Calculated properties

Crystal & Symmetry & Case & Functional & Result \\
\hline
Fe2 O3 Pr2 Se2 & I4/mmm, #139 & - & PBEsol+SOC & density of states N(E) averaged over approximately E$_F$ ± 0.2 eV 2.301 states/eV per atom; largest local magnetic moment (spin contribution) 3.008 Bohr magnetons; max. abs. orbital moment on a single atom 1.884 Bohr magnetons \\
Au1 P4 Sn5 & I4/mmm, #139 & (100) face, 7.8 Å film & r2SCAN meta-GGA & density of states N(E) averaged over approximately E$_F$ ± 0.2 eV 0.351 states/eV per atom \\
Cs2TcBr6 & Fm-3m & (111) surface, 12.1 Å film & mBEEF & density of states N(E) averaged over approximately E$_F$ ± 0.2 eV 1.707 states/eV per atom \\
Ir3 Mg2 Zr1 & Cmmm, #65 & (010) face, 13.4 Å film & BEEF-vdW & density of states N(E) averaged over approximately E$_F$ ± 0.2 eV 0.547 states/eV per atom \\
Mo1 V1 & - & (001) thin film, about 12 Å thick ({100} on the underlying cubic axes), with Re for the outermost Mo & HSE06 hybrid DFT & density of states N(E) averaged over approximately E$_F$ ± 0.2 eV 0.796 states/eV per atom \\
Nb8 Ta1 Ti2 & - & (001) thin film, about 12 Å thick (on the ordered crystal's own axes) & DFT (PBEsol) & density of states N(E) averaged over approximately E$_F$ ± 0.2 eV 1.483 states/eV per atom \\
PtPd3 & I4/mmm & (100) surface, 5.8 Å film & mBEEF & density of states N(E) averaged over approximately E$_F$ ± 0.2 eV 1.748 states/eV per atom \\
Fe4 Pd3 Pt2 & C2/m, #12 & (100) face, 16.0 Å film & r2SCAN meta-GGA & density of states N(E) averaged over approximately E$_F$ ± 0.2 eV 0.654 states/eV per atom; largest local magnetic moment (spin contribution) 3.407 Bohr magnetons \\
Ga1 La2 Ni2 & C2/c, #15 & (010) face, 5.5 Å film & r2SCAN meta-GGA & density of states N(E) averaged over approximately E$_F$ ± 0.2 eV 0.733 states/eV per atom \\
Ag2 Al1 Se4 Sr1 & I222, #23 & - & r2SCAN meta-GGA & density of states N(E) averaged over approximately E$_F$ ± 0.2 eV 0.321 states/eV per atom \\
PdCu3 & I4/mmm & (100) surface, 9.2 Å film & r2SCAN+SOC & density of states N(E) averaged over approximately E$_F$ ± 0.2 eV 0.279 states/eV per atom \\
Al5 Cu1 Ir4 & P4/mmm, #123 & (110) face, 4.2 Å film & HSE06 hybrid DFT & density of states N(E) averaged over approximately E$_F$ ± 0.2 eV 0.418 states/eV per atom \\
Co1 O6 Pt2 & P$\bar{3}$1m, #162 & (10$\bar{1}$0) face, 13.2 Å film & DFT (PBEsol) & density of states N(E) averaged over approximately E$_F$ ± 0.2 eV 0.730 states/eV per atom; spin polarization near the Fermi level -13.85 %; largest local magnetic moment (spin contribution) 2.572 Bohr magnetons \\
Ga1 Mg3 & - & (111) thin film, about 12 Å thick, with Y for the outermost Ga & r2SCAN meta-GGA & density of states N(E) averaged over approximately E$_F$ ± 0.2 eV 0.629 states/eV per atom \\
Ni1 Ru1 Sc2 & Fm$\bar{3}$m, #225 & (110) face, 6.7 Å film & r2SCAN+rVV10 & density of states N(E) averaged over approximately E$_F$ ± 0.2 eV 0.636 states/eV per atom \\
Ca6 Mg2 O1 & Fm$\bar{3}$m, #225 & (111) face, 17.5 Å film & r2SCAN meta-GGA & density of states N(E) averaged over approximately E$_F$ ± 0.2 eV 0.835 states/eV per atom \\